Crystal; System; Functional; Remark; O K-edge onset shift relative to the same atom without the defect, averaged over 31 sites [eV]; Defect-induced shift of the O K-edge XAS onset for the same atom (lowest of 31 sites) [eV]; Shift of the O K-edge absorption threshold with respect to the same atom in the absence of the defect, maximum across 31 sites [eV]; 1σ dispersion of the change in onset position of the oxygen K absorption edge over 31 sites [eV]; Shift in the O K-edge absorption threshold from that of the same atom with no defect, average of the 3 sites with bonds to 2 indium and 1 gallium atoms [eV]; Mean O K-edge threshold shift with respect to the defect-free structure at the same site, 5 sites bonded to 2 In, 1 Ga and 1 Zn [eV]
amorphous In-Ga-Zn-O (In:Ga:Zn = 2:1:2); O atom (of those within 4 Å) whose 1s level changes most at an O vacancy (charge +2); r²SCAN with half a core hole; "such values missed their lab check; a learned potential made the glass; some sites include a lasting rearrangement of the glass"; -0.19; -1.78; 1.08; 0.57; -0.14; -0.51